Computed values

1. Al,Mo-codoped polar orthorhombic Hf₀.₅Zr₀.₅O₂ (Pca2₁) with 12.5% Al and 6.25% Mo on the cation sites, stress-free boundary conditions, one quasirandom Hf₁₃Zr₁₃Al₄Mo₂O₆₄ simulation cell, whole-cell polarization switching that swaps polar and spacer layers: PBEsol (remark: not checked against measurements) energy difference between the reversed and initial states at fixed dopant positions -17.4 meV per formula unit, Ps = ΔP/2 along the c axis 37.1 μC cm⁻²
2. polar o-ZrO₂ co-doped with cation-site Sc (6.25%) and anion-site H (3.12%), stress-free boundary conditions, one quasirandom Zr₃₀Sc₂O₆₂H₂ simulation cell, whole-cell polarization switching that swaps polar and spacer layers: r²SCAN (remark: not checked against measurements) energy difference between the reversed and initial states at fixed dopant positions 19.9 meV per formula unit, Ps = ΔP/2 along the c axis 50.1 μC cm⁻²